At the GGA-PBE level, Cr3NbN4 (P4/mmm) (on the lattice of Ti3NbN4) shows a DOS spin polarization near E_F of 20.41 %. According to GGA-PBEsol, B2 nickel monoaluminide (-1.6% biaxial strain in the (111) plane) has a DOS within ~0.2 eV of E_F of 0.400 states/eV per atom, an average band velocity magnitude at E_F of 7.474 10⁵ m/s, an energy difference ΔE with respect to the unstrained lattice of 7.519 meV atom⁻¹ and an avg. in-plane stress (+ = tension) of -6.488 GPa. According to DFT-LDA, rhombohedral Sb (R-3m) (+2.25% biaxial strain in the (0001) plane, other dimensions held) (remark: doubtful) has a DOS within ~0.2 eV of E_F of 0.070 states/eV per atom. At the MACE-MPA-0+D3(BJ) (machine-learned potential) level, indium(III) fluoride (Pm-3m) (-2% biaxial strain in the (110) plane) shows a softest optical mode frequency at q = 0 (negative if unstable) of 87.19 cm-1. According to DFT-LDA, NbMo (Cmmm) has a DOS within ~0.2 eV of E_F of 0.598 states/eV per atom and an average band velocity magnitude at E_F of 8.070 10⁵ m/s. According to SevenNet-l3i5+D3(BJ) (machine-learned potential), titanium orthosilicate (R-3m) has an atomic volume of 20.5 Å3/atom. According to MACE-MPA-0 (machine-learned potential), SiO2 (P6222) (+1% uniaxial strain along [1-100]) has an energy difference ΔE with respect to the unstrained lattice of 0.572 meV atom⁻¹ and a σ_uniaxial (tensile > 0) of 1.318 GPa. At the PBE0 level, Zn2SeTe (P-4m2) (+0.5% biaxial strain in the (100) plane) shows a calculated minimum direct band gap of 2.588 eV. As measured, unstrained ZnSe0.5Te0.5 (alloy, F-43m) has a band gap of 2.12 eV.